First-principles data

## KNbO3 (Amm2), +1.5% shear strain between [001] and [100]
r²SCAN results
remark: doubtful: the cells may differ in a second way, such as a distortion that only some of them made, so their differences needn't come from the stated change
conduction-band effective mass: 0.56 mₑ

## Ti6ZrHfN8 (#69)
GFN1-xTB (tight binding) results
mean atomic volume: 9.4 A^3/atom

## InAl5Ag9 (#146)
BLYP results
remark: doubtful
density of states within about 0.4 eV of the Fermi energy: 0.264 states/eV per atom

## C4H8N10O8 (#2), under an applied pressure of 2 GPa
DD-RSH-CAM results
computed minimum direct band gap: 5.440 eV

## PbSn3Ru2 (#42)
r2SCAN+rVV10 results
mean atomic volume: 19.9 A^3/atom

## BiLu5Te4 (#71)
r2SCAN+SOC results
density of states within about 0.2 eV of the Fermi energy: 0.469 states/eV per atom

## ZrHf3O8 (#166), under an applied pressure of 5 GPa
MACE-MPA-0+D3(BJ) (machine-learned potential) results
mean atomic volume: 10.7 A^3/atom

## Sc2SiSe (#166), under uniaxial strain of +3% in the [11-20] direction, other dimensions fixed
MS-PBEl results
density of states within about 0.2 eV of the Fermi energy: 0.182 states/eV per atom
mean Fermi velocity ⟨vF⟩: 5.311 10⁵ m/s

## Al2Se5 (#12), under an applied pressure of 1.5 GPa
r2SCAN+rVV10 results
harmonic average of the effective mass of holes over crystal directions: 0.771 mₑ

## tetragonal U3Si
r²SCAN results
density of states within about 0.2 eV of the Fermi energy: 1.847 states/eV per atom

## Sr2SbTaO6 (#148), under an applied pressure of 6 GPa
GGA-PBEsol results
mean atomic volume: 13.6 A^3/atom

## Ba2Mg2AsSbF2 (P4mm)
optB88-vdW results
conduction-band effective mass: 0.35 mₑ

## V6Ti2C4AsP3 (#8)
r²SCAN results
density of states within about 0.4 eV of the Fermi energy: 0.390 states/eV per atom

## VPSe (#71)
MS0 results
density of states within about 0.2 eV of the Fermi energy: 0.418 states/eV per atom
spin polarization around the Fermi energy: 18.55 %
largest atomic spin magnetic moment: 0.801 μB

## ZnSe (#186)
HSE results
computed energy band gap: 2.34 eV
observed: ZnSe (zincblende, F-43m): band gap = 2.7 eV (298 K)

## Cs2SiS3 (#12), +3% strain applied along the [100] axis
HSE results
distance from S to its farthest first-shell neighbor: 2.197 Å
avg. transverse strain εT: -0.648 %